Simulation summary

crystal  symmetry  method  result  observed
La₂IrAl₈ intermetallic  P4/mmm, No. 123  r2SCAN  states at the Fermi level per eV per atom of its element (La 5d) 0.42; states at the Fermi level per eV per atom of its element (La 4f) 0.091; states at the Fermi level per eV per atom of its element (Ir 5d) 0.22; states at the Fermi level per eV per atom of its element (Al 3p) 0.20  -
LaYCu₄Sn₄ intermetallic  P4mm, No. 99  r2SCAN  permittivity at 633 nm (ε1) 0.02; permittivity at 633 nm (ε2) 22  -
TlCaBrCl₂  Cmcm, No. 63  HSE06  calculated least direct gap 4.75 eV; calculated band gap with spin-orbit coupling 4.41 eV; calculated least direct gap with spin-orbit coupling 4.50 eV  -
Na2CePaS4  P2/m  r2SCAN  electrons per atom (filled shells, Ce 5d) 1.8; electrons per atom (filled shells, Ce 4f) 1.2; band centre from the Fermi level (filled shells, Ce 4f) -0.89 eV; electrons per atom (filled shells, Pa 6d) 2.3; electrons per atom (filled shells, Pa 5f) 1.9; band centre from the Fermi level (filled shells, Pa 5f) -1.06 eV  -
NiPdF6  R-3  r2SCAN+U  magnetisation 0.25 T  saturation moment per atom 0.177 μB (LiSbF6 type, 4.2 K, magnetization vs 1/H)
Ba₂Pt₈As (barium platinum arsenide)  Amm2, No. 38  r2SCAN  quadrupole coupling size (As) 29.7 MHz; highest NQR line (As) 15.0 MHz  -
Zr₄GeP  P4/mcc, No. 124  r2SCAN  interband ε2 (0.5 eV) 56; interband ε2 (0.75 eV) 35; interband ε2 (1 eV) 34; interband ε2 (1.25 eV) 30; interband ε2 (1.5 eV) 27; interband ε2 (2 eV) 19  -
SrAgBi2  P4/nmm  r2SCAN+rVV10  colour CIELAB (L*) 66; colour CIELAB (a*) 29; colour CIELAB (b*) 11; colour CIELAB (C*) 31  -
CdSnAsP  I2₁2₁2₁, No. 24  r2SCAN+rVV10  electron density of states mass 0.041 m_e; effective density of conduction states at 300 K 2.1e+17 per cm³; distance to the next conduction band 1.15 eV; hole mass 0.36 m_e; hole density of states mass 0.50 m_e; effective density of valence states at 300 K 8.9e+18 per cm³  -
diiron silicide  Cmcm, No. 63  r2SCAN  nearest neighbours (Fe–Si) 2.44 Å  -
Rb₂Se₃ (rubidium selenide)  Cmc2₁, No. 36  r2SCAN+rVV10  hole mass (along c) 1.6 m_e; hole mass (along a) 2.0 m_e; hole mass (along b) 9.1 m_e  -
BiRuSe (bismuth ruthenium selenide)  P2₁/c, No. 14  HSE06  calculated least direct gap 1.01 eV; calculated band gap with spin-orbit coupling 0.80 eV; calculated least direct gap with spin-orbit coupling 0.81 eV  -
Sc₂Rh₄ZnIn intermetallic  R3̄m, No. 166  r2SCAN  states at the Fermi level per eV per atom of its element (Sc 3d) 0.31; states at the Fermi level per eV per atom of its element (Rh 4d) 0.28; states at the Fermi level per eV per atom of its element (Zn 3d) 0.007; states at the Fermi level per eV per atom of its element (In 5s) 0.075; states at the Fermi level per eV per atom of its element (In 5p) 0.35  -
CaNiPdSi₂ (calcium nickel palladium silicide)  I4̄m2, No. 119  r2SCAN  reflectance (450 nm) 41 %; reflectance (550 nm) 46 %; reflectance (633 nm) 55 %; reflectance (650 nm) 58 %  -
Sr₂RhIr₃Ga₄ intermetallic  P4̄m2, No. 115  r2SCAN  electrons per atom (filled shells, Rh 4d) 8.5; band centre from the Fermi level (filled shells, Rh 4d) -2.12 eV; electrons per atom (filled shells, Ir 5d) 8.3; band centre from the Fermi level (filled shells, Ir 5d) -2.36 eV; electrons per atom (filled shells, Ga 4s) 1.3; band centre from the Fermi level (filled shells, Ga 4s) -6.81 eV  -
Hg₂SiTe₄  I4̄2m, No. 121  r2SCAN+rVV10  electron effective mass 0.14 electron masses  -
Rb3BaPu2O9  Cm  r2SCAN  electron mass (along b) 3.6 m_e; electron mass (at 5° from the normal to the bc plane) 21 m_e  -
Y3Sc4Pd4  Immm  r2SCAN  unscreened plasma energy of free electrons 2.19 eV; least unscreened plasma energy over polarisations 1.41 eV; lowest plasmon 12.16 eV; plasmonic quality −ε1/ε2 at 633 nm 0.17; sunlight absorbed by an opaque piece 46 %; daylight through a 10 nm film 33 %  -
Ba₃Ga₄Al₂ intermetallic  C2/m, No. 12  r2SCAN  unscreened plasma energy of free electrons 2.76 eV; least unscreened plasma energy over polarisations 1.70 eV; lowest plasmon 10.60 eV; sunlight absorbed by an opaque piece 51 %; daylight through a 10 nm film 28 %; width of hyperbolic range 0.00 eV  -
cubic rubidium hexaiodostannate  -  r2SCAN+rVV10  bulk over shear modulus 2.08; longitudinal sound speed 2.28 km/s; transverse sound speed 1.24 km/s; mean sound speed 1.38 km/s; Debye temperature 118 K; minimum lattice thermal conductivity 0.22 W/(m K)  -
Pt₂HfAl intermetallic  P6₃/mmc, No. 194  r2SCAN  permittivity at 633 nm (ε1) 7.0; permittivity at 633 nm (ε2) 12  -
KAm(SO₄)₂  P1̄, No. 2  r2SCAN  magnetisation 0.43 T  -
C11H9AuCl3N  P-1  r2SCAN+rVV10  field gradient Vzz (N) 1.64 ×10²¹ V/m²; field gradient's asymmetry (N) 0.91; quadrupole coupling size (N) 0.812 MHz; highest NQR line (N) 0.794 MHz  -
Nb₅In₂ intermetallic  C2/m, No. 12  r2SCAN  formation energy 0.0 eV per atom  -